1. Si vacancy close to the SiO2/4H-SiC interface, SiO2 covering both polar faces of the 4H-SiC, 6.4 Å into the 4H-SiC from interface 2, the C face, (000-1), of 4H-SiC against SiO2, at a site bonded to 4 C: TASK (remark: one site in one model; the same calculation in HSE06 missed its lab check) trap energy ET − EV for the -1/-2 transition, with EV of 4H-SiC 1.98 eV, trap energy ET − EV for the -2/-3 transition, with EV of 4H-SiC 2.35 eV, trap energy ET − EV for the -3/-4 transition, with EV of 4H-SiC 2.87 eV
2. H at an interstitial site near the interface between (0001)-oriented 4H-SiC and its Al2O3 overlayer, 3.7 Å into the amorphous Al2O3 from interface 1, the Si face, (0001), of 4H-SiC against Al2O3, bonded to 1 O at charge +1, bonded to 2 Al at charge -1: r2SCAN (remark: one site in one model; one charge is only metastable; its depth differs with its charge; the same calculation in HSE06 missed its lab check) trap energy ET − EV for the +1/0 transition, with EV of 4H-SiC 3.40 eV